Computed values

Mo2ReS8W in No. 25, neutral W self-interstitial, supercell size: 24 atoms by TPSS (remark: doubtful: the cells may differ in a second way, such as a distortion that only some of them made, so their differences needn't come from the stated change) => average DOS within approximately ±0.4 eV of the Fermi level 0.236 states/eV per atom
Ge2NiRu (110) surface in No. 123, film thickness 8.5 Å by DFT-PBEsol => work function 4.70 eV